DFT (r2SCAN) run on PtV2Se6 [C2/m], sheet, 1 layer finished: work function = 5.6 eV
MS1 run on TiCu2, slab cut parallel to the (10-10) plane, about 7 Å thick, with Co for the outermost Cu (remark: doubtful) finished: work function = 4.5 eV
BLYP run on Ag9ZnIn2 [P4/mmm, tetragonal], neutral Ag self-interstitial (Ag(i)), 24-atom cell finished: mean density of states in a window of roughly ±0.4 eV centred on E_F = 0.278 states/eV per atom
DFT (PBEsol) run on CoAgAl2(100) slab [I-4m2, tetragonal], 9.1 Å film finished: γ_surf = 1.8 J/m^2
DFT (PBEsol) run on CsRbI2Cl12 [R-3m] finished: ΔE_f = -0.8 eV/atom
MACE-MPA-0 (machine-learned potential) run on Ba2Sb2O7 [Cmcm] finished: ΔE_f = -2.1 eV/atom
MS-B86bl run on CaY2ZrP4 [P2/m, monoclinic], Nb substituting for Zr (Nb(Zr)), 1 in 4 (remark: doubtful: it includes the strain energy of another functional's geometry) finished: substitutional energy = 1.9 eV
CHGNet 0.3.0 (machine-learned potential) run on NaLi2MoO3F3 [R3, rhombohedral] finished: cell volume per atom = 12 Å^3/atom